When a Ga atom (bonded to 5 O; 3.55 Å from the defect) at interstitial H (charge -1; as H on metal; nearest metals Ga at 1.5 Å, Ga at 2.7 Å, Ga at 2.8 Å, Ga at 3.2 Å and Zn at 3.4 Å) in a-GaZnO (Ga:Zn = 5:1) is calculated with HSE06 on r2SCAN geometries (remark: such values missed their lab check; a learned potential made the glass; usually not the lowest form at this charge), the C_Q(⁷¹Ga) is -26.6 MHz. We ran r2SCAN meta-GGA on a Ga atom (bonded to 4 O; 3.70 Å from the defect) at interstitial H (charge -1; as a hydroxyl; nearest metals Ga at 2.5 Å, In at 2.7 Å, Ga at 2.8 Å, Ga at 3.0 Å and In at 3.1 Å) in amorphous In-Ga oxide (In:Ga = 1:2) (remark: such values missed their lab check; a learned potential made the glass; metals trap two of the electrons, and in HSE06 such forms are almost never as stable as charge +1; the sign means little, as η is near 1) and found that its C_Q(⁷¹Ga) is -23.9 MHz and its EFG asymmetry parameter η is 0.98. We ran LAK on r2SCAN geometries on a Ga atom (bonded to 5 O at 1.87 to 2.09 Å) in am-Ga2O3 (defect-free, quenched sample 5) (remark: such values missed their lab check; a learned potential made the glass) and found that its C_Q(⁷¹Ga) is -14.1 MHz. When a Ga atom (bonded to 5 O; to 4 O without the defect; 2.59 Å from the defect) at interstitial H (charge -1; as a hydroxyl; nearest metals Zn at 2.4 Å, Zn at 2.4 Å, Zn at 2.4 Å, Ga at 2.6 Å and In at 2.7 Å) in amorphous In-Ga-Zn-O (In:Ga:Zn = 5:1:6) is calculated with HSE06 on r2SCAN geometries (remark: such values missed their lab check; a learned potential made the glass; it may ionize in a larger cell; metals trap two of the electrons, and in HSE06 such forms are almost never as stable as charge +1; includes a lasting rearrangement of the glass), the C_Q(⁷¹Ga) is -19.4 MHz. We ran r2SCAN meta-GGA on a Ga atom (bonded to 4 O; 2.36 Å from the defect) at interstitial H (charge -1; as a hydroxyl; nearest metals Ga at 2.4 Å, In at 2.7 Å, In at 2.8 Å, Ga at 3.0 Å and Ga at 3.1 Å) in amorphous In-Ga oxide (In:Ga = 1:1) (remark: such values missed their lab check; a learned potential made the glass; it may ionize in a larger cell; metals trap two of the electrons, and in HSE06 such forms are almost never as stable as charge +1) and found that its C_Q(⁷¹Ga) is 26.1 MHz and its EFG asymmetry parameter η is 0.43. We ran LAK on r2SCAN geometries on a Ga atom (bonded to 4 O; 3.87 Å from the defect) at interstitial H (charge -1; as H on metal; nearest metals Ga at 1.6 Å, Ga at 1.9 Å, Ga at 2.6 Å, Ga at 2.9 Å and Ga at 3.0 Å) in a-InGaO (In:Ga = 1:5) (remark: such values missed their lab check; a learned potential made the glass; usually not the lowest form at this charge) and found that its C_Q(⁷¹Ga) is -11.0 MHz. We ran LAK on r2SCAN geometries on a Ga atom (bonded to 5 O at 1.83 to 2.10 Å) in amorphous In-Ga-Zn oxide (In:Ga:Zn = 2:3:1) (defect-free, quenched sample 8) (remark: such values missed their lab check; a learned potential made the glass) and found that its C_Q(⁷¹Ga) is -25.7 MHz. When a Ga atom (bonded to 4 O at 1.82 to 1.88 Å) (the 3rd highest in coupling of 3 such) in amorphous In-Ga-Zn-O (In:Ga:Zn = 1:4:1) (defect-free, quenched sample 6) is calculated with LAK on r2SCAN geometries (remark: such values missed their lab check; a learned potential made the glass), the C_Q(⁷¹Ga) is -12.7 MHz. When a Ga atom (bonded to 4 O at 1.82 to 1.90 Å) (the lower in coupling of 2 such) in a-GaZnO (Ga:Zn = 1:1) (defect-free, quenched sample 7) is calculated with LAK on r2SCAN geometries (remark: such values missed their lab check; a learned potential made the glass), the C_Q(⁷¹Ga) is 21.8 MHz. When a Ga atom (bonded to 4 O; 1.90 Å from the defect) at an O vacancy (charge +2; the missing O was bonded to 2 Ga and 1 Zn; nearest metals Ga at 1.9 Å, Zn at 2.6 Å, Ga at 2.6 Å, Ga at 3.3 Å and Zn at 3.4 Å) in amorphous In-Ga-Zn oxide (In:Ga:Zn = 1:3:2) is calculated with r2SCAN meta-GGA (remark: such values missed their lab check; a learned potential made the glass), the C_Q(⁷¹Ga) is 17.5 MHz and the EFG asymmetry parameter η is 0.84. When a Ga atom (bonded to 3 O; to 4 O without the defect; 1.51 Å from the defect) at an O vacancy (charge 0; the missing O was bonded to 2 Ga and 1 Zn; nearest metals Ga at 1.5 Å, Ga at 1.6 Å, Zn at 1.6 Å, Zn at 3.7 Å and Ga at 3.8 Å) in a-GaZnO (Ga:Zn = 2:1) is calculated with r2SCAN meta-GGA (remark: such values missed their lab check; a learned potential made the glass; the sign means little, as η is near 1), the C_Q(⁷¹Ga) is 5.3 MHz and the EFG asymmetry parameter η is 0.93. When a Ga atom (bonded to 5 O; 3.90 Å from the defect) at an O vacancy (charge +2; the missing O was bonded to 1 In and 3 Ga; nearest metals In at 2.0 Å, Ga at 2.3 Å, Ga at 2.3 Å, Ga at 2.6 Å and Ga at 3.4 Å) in amorphous In-Ga-Zn oxide (In:Ga:Zn = 1:2:1) is calculated with HSE06 on r2SCAN geometries (remark: such values missed their lab check; a learned potential made the glass; includes a lasting rearrangement of the glass), the C_Q(⁷¹Ga) is 12.9 MHz. When a Ga atom (neighbours O at 1.89, 1.92, 1.92 and 1.98 Å; H at 1.75 Å; nearest metal Ga at 2.98 Å; 1.75 Å from the defect) at interstitial H (charge -1; as H on metal; nearest metals Ga at 1.7 Å, In at 1.8 Å, Zn at 3.0 Å, In at 3.0 Å and Zn at 3.1 Å) in amorphous In-Ga-Zn oxide (In:Ga:Zn = 2:1:2) is calculated with r2SCAN meta-GGA (remark: such values missed their lab check; a learned potential made the glass; usually not the lowest form at this charge; includes a lasting rearrangement of the glass), the C_Q(⁷¹Ga) is 16.8 MHz and the EFG asymmetry parameter η is 0.14. When a Ga atom (bonded to 4 O; 3.30 Å from the defect) at an O vacancy holding two H (charge 0; as two H on metals; the missing O was bonded to 2 Ga and 1 Zn; nearest metals Zn at 1.7 Å, Ga at 2.3 Å, Ga at 2.3 Å, Zn at 3.4 Å and Ga at 3.4 Å) in a-GaZnO (Ga:Zn = 1:2) is calculated with r2SCAN meta-GGA (remark: such values missed their lab check; a learned potential made the glass), the C_Q(⁷¹Ga) is 10.5 MHz and the EFG asymmetry parameter η is 0.05. When a Ga atom (bonded to 5 O; 3.88 Å from the defect) at an O vacancy holding one H (charge +1; as H on metal; the missing O was bonded to 4 In; nearest metals In at 2.0 Å, In at 2.3 Å, In at 2.4 Å, In at 2.5 Å and In at 3.3 Å) in a-InGaO (In:Ga = 2:1) is calculated with r2SCAN meta-GGA (remark: such values missed their lab check; a learned potential made the glass; includes a lasting rearrangement of the glass), the C_Q(⁷¹Ga) is -9.4 MHz and the EFG asymmetry parameter η is 0.56. We ran r2SCAN meta-GGA on a Ga atom (bonded to 4 O; to 5 O without the defect; 3.92 Å from the defect) at an O vacancy (charge 0; the missing O was bonded to 2 In and 2 Zn; nearest metals In at 1.6 Å, In at 1.8 Å, Zn at 2.3 Å, Zn at 2.5 Å and Zn at 3.2 Å) in amorphous In-Ga-Zn oxide (In:Ga:Zn = 3:1:1) (remark: such values missed their lab check; a learned potential made the glass; includes a lasting rearrangement of the glass) and found that its C_Q(⁷¹Ga) is -13.2 MHz and its EFG asymmetry parameter η is 0.86. When a Ga atom (bonded to 4 O; 3.81 Å from the defect) at interstitial H (charge +1; as a hydroxyl; nearest metals In at 2.7 Å, In at 2.8 Å, Zn at 2.9 Å, Zn at 2.9 Å and Ga at 3.1 Å) in amorphous In-Ga-Zn-O (In:Ga:Zn = 1:1:2) is calculated with LAK on r2SCAN geometries (remark: such values missed their lab check; a learned potential made the glass), the C_Q(⁷¹Ga) is 8.7 MHz. We ran LAK on r2SCAN geometries on a Ga atom (bonded to 4 O; 3.18 Å from the defect) at an O vacancy holding one H (charge +1; as H on metal; the missing O was bonded to 1 Ga and 3 Zn; nearest metals Ga at 1.8 Å, Zn at 2.1 Å, Zn at 2.6 Å, Zn at 2.8 Å and Ga at 3.2 Å) in a-GaZnO (Ga:Zn = 1:5) (remark: such values missed their lab check; a learned potential made the glass) and found that its C_Q(⁷¹Ga) is 19.0 MHz. We ran r2SCAN meta-GGA on a Ga atom (bonded to 4 O; 3.66 Å from the defect) (the lower in coupling of 2 such) at an O vacancy with one H 4.3 Å away (charge +1; as H on metal; the missing O was bonded to 3 Ga and 1 Zn; the metals nearest to the vacant site are Ga at 2.1 Å, Zn at 2.2 Å, Ga at 2.4 Å, Ga at 2.5 Å and Ga at 3.1 Å) in low-density a-InGaZnO4 (ρ = 5.53 g/cm³) (remark: such values missed their lab check; a learned potential made the glass; the structure isn't a minimum in HSE06) and found that its C_Q(⁷¹Ga) is -27.3 MHz and its EFG asymmetry parameter η is 0.32. When a Ga atom (bonded to 4 O; 3.34 Å from the defect) at an O vacancy (charge 0; the missing O was bonded to 2 In and 2 Zn; nearest metals Zn at 1.6 Å, Zn at 1.7 Å, In at 2.0 Å, In at 2.3 Å and Ga at 3.3 Å) in amorphous In-Ga-Zn-O (In:Ga:Zn = 5:1:3) is calculated with HSE06 on r2SCAN geometries (remark: such values missed their lab check; a learned potential made the glass; the structure isn't a minimum in HSE06), the C_Q(⁷¹Ga) is -9.5 MHz. We ran r2SCAN with semicore states on a Ga atom (bonded to 5 O at 1.86 to 2.16 Å) in amorphous In-Ga-Zn oxide (In:Ga:Zn = 3:2:1) (defect-free, quenched sample 8) (remark: such values missed their lab check; a learned potential made the glass) and found that its C_Q(⁷¹Ga) is -19.3 MHz.